Simulation summary

## PdSiTe3 [C2/m, #12]
r2SCAN+rVV10 results
valence-band separation E_v1 − E_v2: 0.17 eV

## NH4F [P63mc]
r2SCAN+rVV10 results
valence-band separation E_v1 − E_v2: 0.00 eV

## Y2CS [R3m, #160]
r²SCAN results
valence-band separation E_v1 − E_v2: 0.00 eV

## barium orthoborate [C2/m, #12]
r²SCAN results
valence-band separation E_v1 − E_v2: 0.13 eV

## Tl6SBr4 [P4/mnc, #128]
r2SCAN+rVV10 results
valence-band separation E_v1 − E_v2: 0.45 eV

## NaCa2ReN4 [Pmn21, #31]
r²SCAN results
valence-band separation E_v1 − E_v2: 0.00 eV

## NH4AgMoS4 [I-4, #82]
r2SCAN+rVV10 results
valence-band separation E_v1 − E_v2: 0.04 eV

## InSbS3 [Pnma]
r2SCAN+rVV10 results
valence-band separation E_v1 − E_v2: 0.00 eV

## WO3 [Im-3]
r²SCAN results
valence-band separation E_v1 − E_v2: 0.00 eV

## Pr2GeBr2 [P-3m1]
r2SCAN+rVV10 results
valence-band separation E_v1 − E_v2: 0.00 eV

## Cs2Li2ZnF6 [R-3m, #166]
r²SCAN results
valence-band separation E_v1 − E_v2: 0.00 eV

## SrCa5Sb4 [C2/m, #12]
r2SCAN+rVV10 results
valence-band separation E_v1 − E_v2: 0.73 eV

## BaYF5 [C2/c, #15]
r²SCAN results
valence-band separation E_v1 − E_v2: 0.02 eV

## KHgScCl6 [P-31c, #163]
r2SCAN+rVV10 results
valence-band separation E_v1 − E_v2: 0.00 eV

## C13H10N2O4 [P21, #4]
r2SCAN+rVV10 results
valence-band separation E_v1 − E_v2: 0.04 eV

## lithium metaniobate [C2/m, #12]
r²SCAN results
valence-band separation E_v1 − E_v2: 0.16 eV

## barium orthovanadate [R-3m, #166]
r²SCAN results
valence-band separation E_v1 − E_v2: 0.00 eV

## ZrSn(PO4)2 [C2/m, #12]
r²SCAN results
valence-band separation E_v1 − E_v2: 0.83 eV

## AuIn3O6 [P-1, #2]
r²SCAN results
valence-band separation E_v1 − E_v2: 0.16 eV

## CsV2O4(IO3)3 [Ima2, #46]
r²SCAN results
valence-band separation E_v1 − E_v2: 0.00 eV

## CaZrTi2O7 [C2]
r²SCAN results
valence-band separation E_v1 − E_v2: 0.20 eV

## C15H13ClN2S [P-1, #2]
r2SCAN+rVV10 results
valence-band separation E_v1 − E_v2: 0.05 eV

## NaTl2RhF6 [Fm-3m, #225]
r²SCAN results
valence-band separation E_v1 − E_v2: 0.00 eV

## C18H14N2 [P21, #4]
r2SCAN+rVV10 results
valence-band separation E_v1 − E_v2: 0.00 eV